NaAg₂InCl₆ [#146], Cd_In center, 14.3% Cd doping by DFT-PBEsol → calculated maximum gap around the Fermi energy 1.561 eV, calculated HOMO-LUMO gap 0.000 eV
Ba₂IrO₆ [#225], (110)-oriented surface, 5.7 Å thick by DFT (r2SCAN) → ⟨d_NN⟩ 2.044 Å, film thickness (nucleus to nucleus) 5.196 Å, shortest interatomic contact 1.798 Å
ZnSnSCl₂ [#63] by DFT (r2SCAN) (remark: doubtful: it includes the strain energy of another functional's geometry) → E_f -0.99 eV per atom
Zr₄PN₂ [#63] by HISS → average DOS within approximately ±0.4 eV of the Fermi level 0.360 states/eV per atom
In₃Se₄ [#166] by r2SCAN+rVV10 → a-axis lattice constant 4.003 Å, unit cell dimension c 38.11 Å [experiment: a = 3.964, c = 39.59 Å (layered rhombohedral)]
UScS₃ [#63] by hybrid DFT (HSE06) → largest local magnetic moment (spin contribution) 2.363 μ_B
WSi [#129] by hybrid DFT (HSE06) → average DOS within approximately ±0.2 eV of the Fermi level 0.192 states/eV per atom, mean Fermi speed 5.799 10⁵ m/s
elpasolite Rb₂NaTiF₆, S_F center, 1 in every 24 substituted by SevenNet-l3i5 (machine-learned potential) → energy of substitution 2.98 eV
Zr₂Nb [#129] by optB86b-vdW → average DOS within approximately ±0.4 eV of the Fermi level 1.472 states/eV per atom
Sc₃Te₄ [#2] by DFT (r2SCAN) → a-axis lattice constant 4.135 Å, lattice parameter b 7.242 Å, unit cell dimension c 7.934 Å
SrSc2S4 [Cmcm] by MACE-MPA-0 (machine-learned potential) → Voigt–Reuss–Hill shear modulus 35.64 GPa, Hill-averaged Young's modulus 90.85 GPa, highest Γ-point phonon frequency of the simulation cell 353.5 cm-1, isotropic Poisson ratio (VRH) 0.275, longitudinal acoustic velocity (polycrystalline average) 5.883 km/s, polycrystalline shear wave velocity 3.280 km/s
FeAl₃Si₂ [#60], Ga_Si center, 1 in every 8 substituted by DFT (r2SCAN) → energy of substitution 0.15 eV
Au2Zn2Al, (010) film, about 14 Å thick (on the ordered crystal's own axes) by hybrid DFT (HSE06) → electron work function 4.32 eV
MgNi6As3P [P-6m2] by r2SCAN-L → average DOS within approximately ±0.4 eV of the Fermi level 0.574 states/eV per atom
Ag2Cr2TiSe6 [P-31m] by HSEsol → calculated band gap E_g 0.76 eV
ScAu₈Ag₂ [#12], (100)-oriented surface, 7.1 Å thick by hybrid DFT (HSE06) (remark: doubtful: it includes the strain energy of another functional's geometry) → surface energy σ 0.96 J/m^2